DFT results

crystal, symmetry, system, functional, remark, axial component (A∥ − A_iso)/2 of the ¹⁹⁵Pt hyperfine tensor [MHz]
3C-SiC, F-43m, "Pt on Si's site, 3C polytype, charge +1, spin 1/2, about C1 symmetry, nucleus: Pt with 4 C at 2.01 to 2.03 Å, part of the defect and with the most spin", r2SCAN on HSE06 geometries, "transition-metal guests' couplings missed their lab check; the orbital term is left out, and may be large; in a test radical the isotropic part was over 25% off the all-electron value", 306